Computed values

crystal	case	method	remark	result
180° DW on (11-20) in wurtzite-type GaN	armchair inversion domain boundary, +3% biaxial strain perpendicular to the c axis	r²SCAN+rVV10	-	average gallium bond length within a domain 1.974 angstrom; Ga mean bond length (domain wall) 1.971 angstrom; mean gallium bond length at the transition state of the moving domain wall 1.985 angstrom
the 180° domain wall on (21-30) in wurtzite Ga0.750Sc0.250N	an IDB* with a kink every 2½ cells, whose step moves those kinks, one random arrangement of 216 sites	r²SCAN+rVV10	-	average gallium bond length within a domain 1.958 angstrom; average scandium bond length within a domain 2.069 angstrom; Ga mean bond length (domain wall) 1.955 angstrom; Sc mean bond length (domain wall) 2.063 angstrom
perovskite SrTiO₃:La,Ga (2 La_Sr + 2 Ga_Ti per 8 f.u.)	one quasi-random cell, stress-free, space group Amm2	r²SCAN+rVV10	not checked against measurements; its symmetry isn't settled	mean bond distance around Ga 1.971 angstrom; minimum Ga bond distance d_min 1.940 angstrom; effective coordination number of Ga 6; maximum Ga displacement from the ideal position 0.02 angstrom; maximum O displacement from the ideal position 0.35 angstrom